Calculated properties

1. BiAsSe3 (R3m): r2SCAN+rVV10 m_e* (DOS) 0.25 mₑ, conduction band effective density of states N_c at room temperature 3.1e+18 cm^-3, CB1–CB2 separation 0.75 eV, hole effective mass 0.49 mₑ, hole density-of-states effective mass 1.2 mₑ, 300 K effective density of valence-band states N_V 3.4e+19 cm^-3
2. Sn2AuCuSr (I-4m2): r2SCAN ρλ along the worst axis 17.2 ×10⁻¹⁶ Ω m²
3. Am3GaNiS7 (P63): r2SCAN spin splitting between the valence band edges 0.43 eV, spin splitting between the conduction band edges 0.93 eV
4. CsAgCdF6 (Imma): r2SCAN shifted to the HSE06 gap n_a(589 nm) 1.77, RI at 589 nm (along b) 1.49, index of refraction for c-polarized light (589 nm) 1.78
5. PuPaO4 (I41/amd): r2SCAN shifted to the HSE06 gap n(0) 2.73, electronic contribution to the dielectric constant 7.46, optical constant n at 589 nm 3.10, birefringence in the long-wavelength limit 0.124, Δn at 589 nm 0.701, direct-transition absorption onset at α = 1 × 10⁴ cm⁻¹ 1.64 eV
6. Sn2NbZr3C2 (P3m1): r2SCAN average interband contribution to Im(ε) in the 800–2500 nm range 27
7. CsLiPbSe2 (C2/m): r2SCAN+rVV10 shifted to the HSE06 gap principal refractive index at 589 nm (axis inclined 36° to c) 2.44, RI at 589 nm (along b) 2.55, principal refractive index at 589 nm (36° from a) 2.66
8. PdRhZrSc (F-43m): r2SCAN (remark: metallic, and in good metals electrons carry most of the heat) B/G 4.15, v_l 4.91 km s⁻¹, transverse sound velocity 2.10 km s⁻¹, average acoustic velocity 2.37 km s⁻¹, Debye temperature 271 K, glass limit of κ_lat 0.75 W m-1 K-1
9. Al3Au2IrZr3 (P-62m): r2SCAN theoretical E_gap 0.00 eV
10. In5Pd6Hf (Cmmm): r2SCAN Hf-site V_zz 4.45 ×10²¹ V/m², electric field gradient asymmetry η at the hafnium nucleus 0.61, Hf quadrupolar coupling magnitude 363 MHz, highest nuclear quadrupole resonance frequency of hafnium 74.7 MHz
11. Cd2Ho (P6/mmm): r2SCAN G-modulus 35.4 GPa, elastic modulus 89.6 GPa, ν 0.26, density ρ 9.08 g/cm3, B 60.9 GPa, A_U 0.43
12. TiAuGaAl (Pmmm): r2SCAN bulk modulus B_0 134 GPa
13. Ca2Br3Cl (P-3m1): r2SCAN+rVV10 shifted to the HSE06 gap direct-transition absorption onset at α = 1 × 10⁴ cm⁻¹ 6.36 eV, theoretical onset–gap separation (E_onset − E_gap) 0.42 eV, direct-transition absorption onset at α = 10 × 10⁴ cm⁻¹ 6.68 eV, absorption coefficient at 589 nm from direct transitions 0.00 per μm, ideal PCE at 0.5 μm absorber thickness (direct transitions only) 0.0 %
14. RbKO6 (C2/m): r2SCAN VB1–VB2 splitting in the spin channel of the VBM 0.51 eV
15. Ir3Ta2Ti (Cmmm): r2SCAN C11 359 GPa, C12 245 GPa, C13 215 GPa, C22 360 GPa, C23 216 GPa, C33 441 GPa
16. PtB (P-1): r2SCAN (remark: metallic, and in good metals electrons carry most of the heat) B/G 3.05, v_l 4.74 km s⁻¹, transverse sound velocity 2.27 km s⁻¹, average acoustic velocity 2.55 km s⁻¹, Debye temperature 334 K, glass limit of κ_lat 1.0 W m-1 K-1